Compound, Space group, Theory, Extinction coefficient κ of the film at a wavelength of 193 nm, Refractive index n of the film at 193 nm, Film thickness required to reach an optical density of 3 at 193 nm [nm]
Cu5Ge3, P63/mcm, "r²SCAN+rVV10, with independent particles", 2.14, 1.15, 52